Computed values

crystal  case  functional  result
first intermediate along the pathway for F⁻-induced breaking of the Hf-O bond of Hf(OH)3-OHf(OH)3 in water, with Hf(OH)3-OHf(OH)3 as a HfO2 cluster model  2 further explicit waters, etchant at 1 mol/L, a path on which the metal first binds the new group; at this point: with the bond whole and a new group other than water on the metal  ωB97M-V/SMD//B3LYP-D4  WBI(Hf–O_leaving) 0.79; IAO charge on the central Hf atom 1.71 e; IAO charge on the leaving O -0.89 e; Hf-F Wiberg bond order (new bond) 0.57
intermediate in the aqueous cleavage of the Hf-O bond of Hf(OH)3-OHf(OH)3 (a cluster model of HfO2) by NH2OH (by its O)  3 further explicit waters, etchant at 1 mol/L, a path on which the metal first binds the new group; at this point: with the bond whole and a new group other than water on the metal  ωB97M-V/SMD//B3LYP-D4  WBI(Hf–O_leaving) 0.47; IAO charge on the central Hf atom 1.71 e; IAO charge on the leaving O -0.83 e
second transition state in the aqueous cleavage of the Hf-O bond of Hf(OH)3-OZr(OH)3 (a cluster model of doped or mixed HfO2) by HF  3 further explicit waters, etchant at 1 mol/L, a path on which the metal first binds the new group; at this point: Hf-O breaks  ωB97M-V/SMD//B3LYP-D4  WBI(Hf–O_leaving) 0.08